- SiTi (Pnma), S bound to the Si vacancy, S neighboring 7 Ti and 2 Si, vacancy creation included, reference states: S2(g) for added S, elemental silicon for removed Si: PBEsol on rescaled r2SCAN geometries (remark: not checked against measurements) dissolution energy neglecting zero-point vibrations -0.59 eV, solution energy with zero-point vibrational energy (ZPVE) evaluated at the r2SCAN level -0.57 eV
- amorphous InGaZnO_x (In/Ga/Zn molar ratio 2/3/1), O atom (bonded to 2 In and 1 Ga; 3.50 Å from the defect) at interstitial H (charge +1; as a hydroxyl; nearest metals Ga at 2.4 Å, Ga at 2.5 Å, Ga at 3.2 Å, Ga at 3.2 Å and In at 3.5 Å): LAK on r2SCAN geometries (remark: such values missed their lab check; a learned potential made the glass; includes a lasting rearrangement of the glass) nuclear quadrupole coupling constant C_Q of ¹⁷O 5.15 MHz
- HF-loaded (6.1 per nm²) GaN(10-10) with one OH bound to each top Ga and one H bound to each top N, periodic surface cell, 0.99 nm² in area: r2SCAN+rVV10 (remark: a rebuilt layer, which a real surface needn't reach; from a provisional projection) bond-averaged ICOHP before surface treatment for the retained back bonds to gallium of a raised surface nitrogen atom binding 1 added H -5.51 eV, average ICOHP(N–Ga) after modification over the back bonds that remain intact for a lifted surface N bound to 1 added H -5.21 eV
- V_P-F complex near the interface of coherently strained In0.5Ga0.5As on InP(001), 2.3 Å from interface 1 on the InP side: HSE06 (remark: one site in one model; not checked against measurements) detachment energy of fluorine as a free atom, with the charge state staying at +2 5.40 eV, detachment energy of fluorine as a free atom, with the charge state staying at +1 4.35 eV, binding energy relative to an isolated F atom (positive if bound) with the Fermi level at the valence band maximum of In0.5Ga0.5As 4.92 eV, energy gain on capture of a neutral F atom from vacuum (Fermi level at the centre of the In0.5Ga0.5As gap, positive if exothermic) 4.66 eV
- c-Si, complex formed by S on a lattice site and S on a lattice site, total magnetic moment 1 μB for q = +1 and 0 μB for q = 0: HISS (remark: depends on the cell's size; such values missed their lab check) 0 K emission peak width (FWHM) for capture of a CBM electron by the +1 charge state 0.04 eV, PL FWHM (0 K, hole capture, initial charge 0) 0.04 eV
- single Ta adatom at an A step (with a square microfacet) of Re(0001): transition-state theory on PBEsol with r2SCAN+rVV10's prefactor (remark: the same calculation in r2SCAN+rVV10 missed its lab check on barriers) hopping rate per path along the step edge, at its foot, at 25 °C 69 s⁻¹, hopping rate per path along the step edge, at its foot, at 100 °C 9400 s⁻¹, hopping rate per path along the step edge, at its foot, at 250 °C 2.6e+06 s⁻¹, hopping rate per path along the step edge, at its foot, at 400 °C 5.7e+07 s⁻¹
- gas-phase dissociative ionization e⁻ + Zr(NH2)2(NMe2) → Zr(NH2)2 + NMe2⁺ (rearranged) + 2 e⁻: B2GP-PLYP-D3(BJ)//ωB97X-D3(BJ) (remark: not checked against measurements; a ground state's spin is unsure) thermochemical threshold at 0 K 9.88 eV
- reaction 5 AlH3(N(CH3)3)(g) + ZrI4(g) → ZrAl3(s) + 2 AlHI2(g) + 5 N(CH3)3(g) + 13/2 H2(g): optB88-vdW//rev-vdW-DF2 (remark: this method missed its lab check, putting depositions too far uphill) ΔE_rxn (electronic) 1.22 eV, ΔG at 200 °C with each gas at 1 bar -3.54 eV, ΔG at 300 °C with each gas at 1 bar -4.45 eV, ΔG at 400 °C with each gas at 1 bar -5.37 eV
- monoclinic O2Zr, complex formed by a Cl-on-O substitution and a F-on-O substitution, charge +1, spin 1/2, on the O site with 3 Zr at a mean 2.09 Å and the O site with 3 Zr at a mean 2.09 Å, about C1 symmetry, nucleus: Zr with 7 O at 2.05 to 2.28 Å, 3.18 Å from the atom with the most spin: r2SCAN on HSE06 geometries (remark: hardly checked against measurements for such a metal; the orbital term is left out, and may be large; the isotropic part lacks core polarization; in a test radical the isotropic part was over 25% off the all-electron value) ⁹¹Zr dipolar hyperfine term T (A∥ = a_iso + 2T) -4.10 MHz
- thermal ALD of CuAl2 on Al/Cu-terminated θ-CuAl2(101) from [Cu(iPr-amd)]2, then Al(CH3)2Cl, then H2, doses: 10 Pa for 2 s then 100 Pa for 10 s then 100 Pa for 10 s, with 5 s purges, iPr-amd: N,N'-diisopropylacetamidinate: a mean-field microkinetic model on optB88-vdW//rev-vdW-DF2 (worse than guessing on published processes) (remark: this model missed its lab check; growth from the precursor alone may be false; the precursor already loosens a ligand as it lands; the model has no sink for the precursor's carbon, so any that stays limits growth; saturation is unsure, as dense layers rebuild the surface; self-limited growth, off the film's composition, with solid AlN favoured) net Al atom uptake per ALD cycle at 300 °C 0.23 atoms/nm², net Cu atom uptake per ALD cycle at 300 °C 1.8 atoms/nm²
- S_Si with additional H near the SiO2/Si(001) interface of model 3, distance from interface 1 into the Si: 3.7 Å: HSE06 (remark: one site in one model; shallow levels aren't counted) q for all EF within the Si band gap 1 e
- amorphous In-Ga-O with In:Ga = 1:2, O atom (neighbours Ga at 1.79 Å (which has 4 O), In at 2.02 Å (5 O), In at 2.12 Å (6 O)), defect-free quenched configuration #3, spectral broadening 1 eV, measured ZnO peak used as the energy calibration standard: LAK with a full core hole on r2SCAN geometries (remark: such values missed their lab check; a learned potential made the glass) O K-edge onset energy (σ = 0.25 Mb) 532.21 eV, center of mass of the O K-edge XAS spectrum between 528 and 548 eV 538.70 eV, photon energy of the 1st of 3 absorption maxima at the oxygen K edge 534.1 eV, O K-edge photoabsorption peak location (no. 2 of 3) 535.9 eV, position of the 3rd of 3 oxygen K-edge X-ray absorption peaks 539.4 eV
- β-Ga2O3 (C2/m), Al on Ga's site next to Be on Ga's site, charge 0, spin 1/2, on the Ga site with 4 O at a mean 1.84 Å and the Ga site with 6 O at a mean 2.00 Å, about C1 symmetry: HSE06 spin population summed over all Al atoms 0.00 electrons, spin population summed over all Be atoms -0.01 electrons, spin population summed over all Ga atoms -0.02 electrons, spin population summed over all O atoms 1.02 electrons
- CdTe (F-43m) with I on 6.25% of the Te sites (9.0×10²⁰ cm⁻³), periodic array of neutral dopants, at the undoped r2SCAN+rVV10 lattice, no spin-orbit coupling: r2SCAN (remark: not checked against measurements; the sampled k-points may miss some valleys) Fermi level relative to the conduction band minimum 1.132 eV
- wz-GaN:Ca,Zr with 16.7% Ca and 16.7% Zr as percentages of all cation sites, uniform switching path through layered-hexagonal, (0001) film, ε_biax = 0%, one quasirandom Ga32Ca8Zr8N48 cell: LDA (remark: not checked against measurements) barrier height for polarization switching 309.0 meV per formula unit, total energy change on polarization reversal with the dopant configuration frozen -4.2 meV per formula unit, ferroelectric polarization Ps along c, half of the total reversal 2P_s 114.8 μC/cm²
- Mo in place of one Ta atom 3.7 Å below the N-terminated ε-TaN(10-11) surface: rev-vdW-DF2 z(Mo) − z(top atoms of clean surface) -3.71 angstrom, off-site displacement of Mo 0.01 angstrom, shortest Mo–N distance 2.13 angstrom, shortest Mo–Ta distance 2.92 angstrom, Mo Bader charge 1.36 e, maximum displacement of the host atoms 0.03 angstrom